DFT results

SrAsF (Cmcm) by r²SCAN (remark: doubtful: the k-mesh, or the interpolation on it, may be too coarse) -> D(E) averaged from about 0.2 eV below to about 0.2 eV above EF 0.133 states/eV per atom
Rh2Al2Si (P-3m1) by HSE06 -> D(E) averaged from about 0.2 eV below to about 0.2 eV above EF 0.306 states/eV per atom, Hill shear modulus 78.41 GPa, Young's modulus (Voigt–Reuss–Hill average) 206.1 GPa, C11 282.1 GPa, C12 155.6 GPa, C13 122.0 GPa
Cu5Ga (Cmmm) by GGA-PBEsol -> D(E) averaged from about 0.2 eV below to about 0.2 eV above EF 0.323 states/eV per atom, Hill shear modulus 48.56 GPa, Young's modulus (Voigt–Reuss–Hill average) 132.0 GPa, isotropic Poisson ratio (VRH) 0.360, polycrystalline P-wave velocity 4.936 km/s, transverse sound velocity vt of the polycrystalline aggregate 2.311 km/s
Ag2SnSbSe4 (P2/m) by LDA (VWN) -> D(E) averaged from about 0.2 eV below to about 0.2 eV above EF 0.228 states/eV per atom
Co2AuCuSn4 (P-3m1) by r²SCAN -> D(E) averaged from about 0.2 eV below to about 0.2 eV above EF 0.565 states/eV per atom, Hill shear modulus 46.98 GPa, Young's modulus (Voigt–Reuss–Hill average) 123.8 GPa, C11 163.0 GPa, C12 93.98 GPa, C13 76.15 GPa
La3Fe2O3P2 (I4/mmm), strained +3% in shear between [100] and [001] by r²SCAN -> D(E) averaged from about 0.2 eV below to about 0.2 eV above EF 0.355 states/eV per atom, energy relative to the unstrained structure 2.704 meV/atom, τ 1.919 GPa
ReCl6 (P-31m), +2% (0001) biaxial strain, out-of-plane dimension fixed by rev-vdW-DF2 -> D(E) averaged from about 0.2 eV below to about 0.2 eV above EF 0.654 states/eV per atom, spin polarization near EF 65.87 %, maximum spin magnetic moment on a single atom 0.770 μ_B, energy relative to the unstrained structure 1.290 meV/atom, average of the two in-plane principal stresses (tension taken as positive) 0.717 GPa
Sr2V2O5 (Pmmm) by optPBE-vdW -> D(E) averaged from about 0.2 eV below to about 0.2 eV above EF 0.462 states/eV per atom, spin polarization near EF 9.14 %, maximum spin magnetic moment on a single atom 1.028 μ_B
LaFe2Sn (P63/mmc), on the lattice of LaFe2Ge by GGA-PBEsol -> D(E) averaged from about 0.2 eV below to about 0.2 eV above EF 0.754 states/eV per atom, spin polarization near EF -2.58 %, maximum spin magnetic moment on a single atom 1.420 μ_B, magnetocrystalline anisotropy K per atom (K > 0 for an easy axis) 0.065 meV/atom, MAE density (easy axis if positive) 0.568 MJ/m³, orbital moment of the most magnetic element 0.028 μ_B
Sb2Ga2Se3Te3 (P2/m), strained +3.6% in shear between [010] and [100] by TASK -> D(E) averaged from about 0.2 eV below to about 0.2 eV above EF 0.311 states/eV per atom
Ti2InSi (P4/mmm), lattice parameters set to Ti2InGa values by AM05 -> D(E) averaged from about 0.2 eV below to about 0.2 eV above EF 0.638 states/eV per atom, average Fermi velocity 3.181 10⁵ m/s
VSiP (P4/nmm) by HSE06 -> D(E) averaged from about 0.2 eV below to about 0.2 eV above EF 0.101 states/eV per atom